With r2SCAN+rVV10, we obtain for monoclinic Ni5Al4Se12 in P2/m (remark: the magnetic order is undecided) a maximum local moment m_max of 1.12 μB, a saturation magnetic polarisation Js of 0.11 T and an abs(P(EF)) of 100 %.
With r2SCAN, we obtain for orthorhombic CoNi2B in Pnma a maximum local moment m_max of 1.51 μB, a saturation magnetic polarisation Js of 0.61 T, an abs(P(EF)) of 38 % and a FM stabilisation energy against the most favourable competing order of 14 meV per magnetic atom.
With r2SCAN, we obtain for triclinic CuSO4·H2O in P-1 a maximum local moment m_max of 0.72 μB, a saturation magnetic polarisation Js of 0.00 T and a FM stabilisation energy against the most favourable competing order of -2 meV per magnetic atom.
With r2SCAN, we obtain for LaUS2 in P4/nmm a maximum local moment m_max of 2.43 μB, a saturation magnetic polarisation Js of 0.35 T, an abs(P(EF)) of 3 % and a FM stabilisation energy against the most favourable competing order of 7.4 meV per magnetic atom.
Calculations on rhombohedral UZrN2 in R-3m with r2SCAN yield a maximum local moment m_max of 1.64 μB, a saturation magnetic polarisation Js of 0.46 T, an abs(P(EF)) of 11 % and a FM stabilisation energy against the most favourable competing order of 13 meV per magnetic atom.
With HSEsol, we obtain for triclinic CuCd2(BF4)2F6 in P-1 (remark: the magnetic order is undecided) a maximum local moment m_max of 0.56 μB, a saturation magnetic polarisation Js of 0.00 T and a FM stabilisation energy against the most favourable competing order of -1 meV per magnetic atom.
Calculations on CdCm2Se4 in Fd-3m with r2SCAN+rVV10 yield a maximum local moment m_max of 6.74 μB, a saturation magnetic polarisation Js of 0.00 T and a FM stabilisation energy against the most favourable competing order of -9 meV per magnetic atom.
Calculations on trigonal MoHg7SbP12 in P-3 with r2SCAN+rVV10 yield a maximum local moment m_max of 1.80 μB, a saturation magnetic polarisation Js of 0.00 T and a FM stabilisation energy against the most favourable competing order of -5 meV per magnetic atom.
Calculations on tetragonal NiCoN in P4/mmm with r2SCAN yield a maximum local moment m_max of 1.33 μB, a saturation magnetic polarisation Js of 0.00 T, an abs(P(EF)) of 0.00 % and a FM stabilisation energy against the most favourable competing order of -39 meV per magnetic atom.
Calculations on orthorhombic NiCoTaTe2 in Pnma with r2SCAN+rVV10 yield a maximum local moment m_max of 1.01 μB, a saturation magnetic polarisation Js of 0.00 T, an abs(P(EF)) of 0.00 % and a FM stabilisation energy against the most favourable competing order of -42 meV per magnetic atom.
Calculations on cubic Fe3Co4Ni16B6 in F-43m with r2SCAN yield a maximum local moment m_max of 3.37 μB, a saturation magnetic polarisation Js of 0.81 T, an abs(P(EF)) of 22 % and a FM stabilisation energy against the most favourable competing order of 47 meV per magnetic atom.
Calculations on Cu8Mo3O16(SO4) in Pm with HSE06 yield a maximum local moment m_max of 0.75 μB, a saturation magnetic polarisation Js of 0.11 T and a FM stabilisation energy against the most favourable competing order of -5 meV per magnetic atom.
Calculations on rhombohedral Zr3Al2C2 in R-3m with r2SCAN (remark: the magnetic order is undecided) yield a maximum local moment m_max of 0.06 μB, a saturation magnetic polarisation Js of 0.07 T and an abs(P(EF)) of 21 %.
Calculations on tetragonal Sr7CrTa4V4O24 in P-42m with r2SCAN+U (remark: the magnetic order is undecided) yield a maximum local moment m_max of 3.28 μB, a saturation magnetic polarisation Js of 0.09 T and a FM stabilisation energy against the most favourable competing order of -12.3 meV per magnetic atom.
Calculations on cubic Tm15Co16Ni17 in F-43m with r2SCAN (remark: 4f moments left out) yield a maximum local moment m_max of 1.75 μB, a saturation magnetic polarisation Js of 0.35 T, an abs(P(EF)) of 46 % and a FM stabilisation energy against the most favourable competing order of 41 meV per magnetic atom.
Calculations on tetragonal FeNi15Cu4 in P4/n with r2SCAN (remark: the magnetic order is undecided) yield a maximum local moment m_max of 3.11 μB, a saturation magnetic polarisation Js of 0.74 T, an abs(P(EF)) of 70 % and a FM stabilisation energy against the most favourable competing order of 4 meV per magnetic atom.